First-principles data

C on Si's site with added F near the interface of nitrided SiO2 on the polar faces of 4H-SiC, d = 0.7 Å into 4H-SiC, interface 1, 4H-SiC (0001) (Si face)/nitrided SiO₂ by HISS (remark: one site in one model; a metastable level in HSE06; the same calculation in HSE06 missed its lab check) => +3/+2 CTL referenced to the 4H-SiC VBM 1.74 eV, +1/0 CTL referenced to the 4H-SiC VBM 2.04 eV, 0/-1 CTL referenced to the 4H-SiC VBM 1.99 eV
C interstitial near the Al₂O₃/4H-SiC(0001) interface, 3.6 Å into the 4H-SiC from interface 2, the C face, (000-1), of 4H-SiC against Al2O3, bonded to 1 C + 3 Si at charge +2, bonded to 1 C + 3 Si at charge -2 by TASK (remark: one site in one model; includes a wider rearrangement of the stack; not converged with the cell's size; the same calculation in HSE06 missed its lab check) => -1/-2 CTL referenced to the 4H-SiC VBM 1.90 eV